First-principles data

GGA-PBE run on m-hafnium dioxide, neutral V_Hf defect, 24-atom supercell finished: total magnetization of the cell = 4 Bohr magnetons, largest local magnetic moment (spin contribution) = 0.756 Bohr magnetons
r²SCAN run on ferroelectric LN (space group R3c), neutral V_Li defect, 40-atom supercell finished: total magnetization of the cell = 1 Bohr magnetons, largest local magnetic moment (spin contribution) = 0.109 Bohr magnetons
GGA-PBEsol run on rhombohedral Ni3ZnO4 (space group R-3m), neutral V_Zn defect, 32-atom supercell (remark: doubtful: the moment doesn't fit the electron count, so bands are partly filled on this k-mesh) finished: total magnetization of the cell = 1.453 Bohr magnetons, largest local magnetic moment (spin contribution) = 1.316 Bohr magnetons
r²SCAN run on hexagonal AgLa3SiS7 (space group P6_3), P_S defect (site 1 of 3), P doping level: 7.14% finished: total magnetization of the cell = 1 Bohr magnetons, largest local magnetic moment (spin contribution) = 0.264 Bohr magnetons